Simulation summary

bixbyite indium oxide (Ia-3, No. 206), Sc_In center, indium site of C2 point symmetry, uncharged defect / PBEsol / Sc–O distance to the 2 nearest O neighbors: 2.09 angstrom / harmonic scandium–oxygen stretch constant for the 2 closest oxygen atoms: 3.9 eV/Å² / d(Sc–O) for the 3rd–4th nearest O atoms: 2.13 angstrom / Sc–O bond-stretching force constant k (3rd–4th closest O atoms): 3.0 eV/Å² / distance from Sc to each of its 5th through 6th closest O neighbors: 2.20 angstrom / Sc–O stretching force constant for the 5th to 6th nearest O atoms: 1.9 eV/Å²
free-standing (101) slab of polar orthorhombic (Pca21) HfO2 with 8 cation layers, polarization along c, H2O adsorbed on both sides, 3 per side per 36 Å² surface cell / one-shot HSE06 on r2SCAN+rVV10 orbitals and geometries (remark: not checked against measurements; includes the effect of the field from its faces' net charge; it may have no barrier to the lower form; only metastable) / surface excess energy per unit area relative to the parent crystal and gaseous H2O at 0 K, averaged over both sides: 0.234 J m⁻² / energy above the monoclinic bulk (space group P21/c), with H2O referenced to the free molecule at 0 K: 138.3 meV per cation
gaseous IrI(CO), name: carbonyliodoiridium / ωB97M-V//ωB97X-D3(BJ) (remark: a ground state's spin is unsure) / lowest-energy spin multiplicity: 3
the aqueous oxidation of the Si-Si bond of SiH2(OH)-Si(OH)3 (a cluster model of silicon) by HO2⁻, 3 further explicit waters, etchant at 1 mol/L, multistep oxidation / DLPNO-CCSD(T)/CBS//B3LYP-D4 plus ωB97M-V/SMD solvation (remark: this method missed its lab check) / G_rel of the reactant complex (RC) at 25 °C, with the infinitely separated reactants set to zero: -18.5 kJ mol⁻¹ / free energy of TS1 (Si–O formation with H transfer) relative to the isolated reactants at 25 °C: 12.7 kJ mol⁻¹ / ΔG(INT) vs. separated reactants (adduct, 25 °C): -9.7 kJ mol⁻¹ / Gibbs free energy of TS2 (Si–O formation, Si–Si and O–O cleavage, H transfer) relative to the separated reactants at 25 °C: 11.6 kJ mol⁻¹ / Gibbs free energy of the product complex relative to the separated reactants at 25 °C: -607.5 kJ mol⁻¹
β-Si3N4(10-10) with a mixed termination of 4.5 NH2 nm⁻² and 4.5 NH nm⁻², etch step (*N)3Si(NH2) + H2O(g) → (*N)3Si(OH) + NH3(g) (H2O replacing NH2), A_cell = 1.32 nm² / rev-vdW-DF2//r2SCAN+rVV10 (remark: r2SCAN+rVV10 missed its lab check on barriers) / energy barrier from the adsorbed reactants to the transition state: 1.18 eV / ΔE_TS vs. isolated reactants: 0.62 eV / backward barrier from the surface-bound products: 1.62 eV
clean 2×1-reconstructed Si(001) surface, band of the scissor of SiH2 bonded to Si (mixed with the scissor of SiH2 bonded to Ge and Si; one mode per cell) at the reacting site after the step Si2H6(g) → Si2H5* + H* (at the two atoms of one dimer (bare Si and bare Ge)), 2.4 nm² per periodic cell / PBEsol (remark: the product may have lower forms) / harm. freq.: 842 1/cm
aqueous [Ce(C2H4NO2)2(H2O)5]⁺, tricapped trigonal prismatic, doublet, ligand bound by 2 amine N and 2 carboxyl O; ligand, in any protonation state: glycinate / B3LYP-D4/C-PCM with no outer waters / length of the shortest bond between Ce and a carboxyl O of the ligand: 2.471 angstrom / max r(Ce–O) for bound carboxyl O: 2.494 angstrom / shortest bond length from Ce to the ligand's amine N: 2.675 Å / longest bond length from Ce to the ligand's amine N: 2.690 Å / shortest Ce–O(aqua) bond length: 2.623 angstrom / maximum Ce–O distance to coordinated water: 2.638 angstrom
NaCl-type GaN with Lu substituting 50% of the cations, zero pressure, one Ga24Lu24N48 SQS / LDA (remark: not checked against measurements) / a-axis lattice constant: 4.481 angstrom
tetragonal (P42/nmc) Hf0.5Zr0.5O2 with Y on 6.25% of the cation sites and compensating vacancies on 1.56% of the O sites, clamped to the polar phase's (111) plane at -1% biaxial strain, in its own lowest orientation, one quasi-random Hf15Zr15Y2O63 cell / LDA (remark: the same calculation in r2SCAN+rVV10 missed its lab check) / relative energy (polar Pca2_1 film = 0): -1.1 meV per formula unit
scission of CH3N(CH3)CH2C(CH3)O* into CH3N(CH3)CHC(CH3)O* and H* on the (100) face of the δ phase of Ni2Si terminated by Ni (axes b < a < c) / rev-vdW-DF2 (remark: not checked against measurements) / reaction energy at infinite separation of the adsorbed species: -0.02 eV
first transition state in the aqueous oxidation of the Ga-P bond of Ga(OH)2(H2O)-PH2 (a cluster model of GaP) by HO2⁻, 3 further explicit waters, etchant at 1 mol/L, multistep oxidation; at this point: P-O forms and O-O breaks / B3LYP-D4/C-PCM / interatomic distance r(Ga-P) for the bond to the departing group: 2.363 angstrom / imaginary frequency magnitude: 540 1/cm
single water molecule incorporated molecularly or as two hydroxyl groups in amorphous indium gallium zinc oxide (In:Ga:Zn = 3:1:1), at a site beside a void where it rests at charge 0 as two hydroxyls, with O bonded to Zn at 2.04 Å, Zn at 2.08 Å, Zn at 2.12 Å, and O bonded to Ga at 2.10 Å, In at 2.12 Å, Zn at 2.12 Å, Fermi level at the conduction band minimum, against water vapour / HSE06 (relaxed in HSE06) (remark: a learned potential made the glass; not checked against measurements, and a related check on crystals missed; without dispersion; one site in one model) / formation energy in charge state 0: -0.79 eV
reaction NH2* + O* → NH* + OH* on the Co/Si-terminated CoSi(100) surface / optB88-vdW//rev-vdW-DF2 (remark: not checked against measurements) / reaction energy at infinite separation of the adsorbed species: 0.44 eV
one adsorbed Ru atom on an Rh(100) substrate / r2SCAN+rVV10 (remark: the program warned about an electronic state; functionals disagree on its spin) / exchange-reaction energy with a surface atom: -0.131 eV
3C-silicon carbide (F-43m, No. 216), Ir_C center, charge +1, defect conc. 1E20 cm-3, w/o free-carrier scattering / HSE06 (partly with r2SCAN force constants) + T-matrix and Boltzmann transport (remark: the same calculation in r2SCAN missed its lab check on dopants that give free carriers; the defect's scattering is probably a little low; from a small supercell, whose images affect the defect strongly) / κ_lat at room temperature with boundary scattering (L = 20 nm): 30.0 W/(m·K) / κ_lat at room temperature with boundary scattering (L = 100 nm): 66.8 W/(m·K) / κ_lat at room temperature with boundary scattering (L = 1000 nm): 109 W/(m·K)
rock salt ZnO with Cd on 50% of the cation sites, stress-free, one quasi-random Zn24Cd24O48 cell / r2SCAN+rVV10 (remark: an electronic state is unsure) / volume/cation: 22.75 Å³
SiO2(101) (α-cristobalite, single SiOH: 4.9 nm⁻²), Ru atom (in C8H8O2Ru; bonded to 6 C, and to O of the surface) of the adsorbed product of the step Ru(chd)(CO)3 → Ru(chd)(CO)2* + CO (chd = 1,3-cyclohexadiene), θ = 0.61 nm⁻² / r2SCAN ΔSCF on r2SCAN+rVV10 geometries (remark: not checked against measurements; the product may have lower forms; less sure for a transition metal in a compound) / core-level Ru 3d5/2 binding-energy shift (relative to Ru bonded to 7 C in gaseous Ru(chd)(CO)3): -0.94 eV / initial-state part of the Ru 3d5/2 shift (relative to Ru bonded to 7 C in gaseous Ru(chd)(CO)3): -0.47 eV / final-state (screening) part of the Ru 3d5/2 shift (relative to Ru bonded to 7 C in gaseous Ru(chd)(CO)3): -0.47 eV
Cl_O in amorphous In-Ga-Zn-O (In:Ga:Zn = 2:3:1) / r²SCAN (remark: a learned potential made the glass; not checked against measurements; the sites that gave a value needn't be typical) / σ(ΔE_rxn) over sites for filling V_O from ½Cl2 (q = 0 → +1, E_F = E_C): 0.66 eV / σ(ΔE_rxn) over sites for filling V_O from ½Cl2 (q = +2 → +1, E_F = E_C): 0.52 eV
cubic scandium oxide (Ia-3, No. 206), (v_Sc + v_O) complex, minimum-energy configuration at every charge state / r²SCAN (remark: the supercell may bias an open shell's anisotropy; not checked against measurements) / lowest (most negative or least positive) strain derivative of the formation energy among defect orientations, (001) biaxial tension, charge state -2, Fermi level at the valence band maximum: -95 meV/% / (dE_f/dε_∥)_max over orientations, (001) biaxial strain, tension positive, q = -2, E_F = E_VBM: -58 meV/% / strain derivative of the defect formation energy for uniaxial stress along [110] (tensile strain positive), charge state -2, E_F at the VBM, minimum over defect orientations: -59 meV/% / strain coefficient of the formation energy (tension positive) for uniaxial loading along [110] with free lateral relaxation, most positive over orientations, charge -2, Fermi level at E_V: 4 meV/%
unsupported 8-cation-layer ZrO2 (100) slab cleaved from the tetragonal P42/nmc phase, orientation given for a 3.6 × 3.6 × 5.2 Å bulk cell, each surface carrying 4 adsorbed H2O per 37 Å² / r2SCAN+rVV10 (remark: not checked against measurements; some molecules are loosely bound and turn easily; sensitive to the arrangement of H; the k-mesh can miss a band edge) / average ionization potential of the two surfaces: 7.39 eV / average electron affinity (EA) of the top and bottom surfaces: 2.69 eV / theoretical VBM–CBM gap (counting any surface states): 4.70 eV
low-density a-InGaZnO4 model with ρ = 5.24 g·cm⁻³, O atom (bonded to 1 In and 2 Ga; 2.84 Å from the defect) at an O vacancy holding one H (charge -1; as H on metal; the missing O was bonded to 2 Ga and 1 Zn; nearest metals Ga at 1.7 Å, Ga at 1.8 Å, Zn at 3.1 Å, Zn at 3.3 Å and In at 3.4 Å) / r²SCAN (remark: not checked against measurements; a learned potential made the glass; metals trap two of the electrons, and in HSE06 such forms are almost never as stable as charge +1; without the cell's charged background, about 0.2 eV higher per unit of positive charge; with the core hole its sign may differ) / initial-state contribution to the O 1s binding energy shift from the average over O atoms in the defect-free film: 0.03 eV / O 1s binding energy shift in the initial-state approximation, relative to the same atom without the defect: 0.09 eV
isolated neutral Be–Ru atom pair, pair energy minus the sum of the isolated-atom energies, lowest state found / scalar-relativistic ωB97M-V (remark: not checked against measurements) / interatomic potential at 0.4 Å: 725.0 eV / interatomic potential at 0.45 Å: 520.7 eV / interatomic potential at 0.5 Å: 382.9 eV / interatomic potential at 0.6 Å: 219.3 eV / interatomic potential at 0.7 Å: 130.4 eV / interatomic potential at 0.8 Å: 77.79 eV
one NH3 molecule on freestanding N-doped porous graphene (pore of one missing six-atom ring, 6 substitutional N atoms at the rim), activated complex for permeation / r2SCAN+rVV10 / highest harmonic wavenumber of the guest with the sheet frozen: 3674 1/cm / 2nd highest harmonic normal-mode frequency of the guest with all host atoms fixed: 3668 1/cm / ω_harm of the guest (3rd highest mode, frozen sheet): 3424 1/cm / adsorbate harmonic frequency with the sheet frozen (4th highest mode): 1566 1/cm / adsorbate harmonic frequency with the sheet frozen (5th highest mode): 1562 1/cm / adsorbate harmonic frequency with the sheet frozen (6th highest mode): 606 1/cm
the aqueous cleavage of the Si-N bond of Si(OH)3-NHSiH3 (a cluster model of silicon nitride) by H2SO4, 3 further explicit waters, etchant at 1 mol/L, its parts already together, associative path / ωB97M-V/C-PCM//B3LYP-D4 (remark: this method missed its lab check; ωB97M-V's Si-N barriers are far below those from measured etch rates) / Gibbs energy of activation at 25 °C taken as the largest increase from the reactants or any preceding minimum: 29.7 kJ mol⁻¹ / per-bond log10 TST rate (rate in s⁻¹) for 1 M preassociated etchant at T = 25 °C: 7.6